Calculated properties

| formula | space group | case | theory | density [g/cm³] | cohesive energy of the solid [eV/atom] | DOS at the Fermi level [per eV per atom] | measured |
|---|---|---|---|---|---|---|---|
| CoAl | Imma | no spin | r2SCAN meta-GGA | 6.15 | 4.44 | 0.777 | CoAl (Pm-3m): density 6.04 g/cm³ (given as specific gravity) |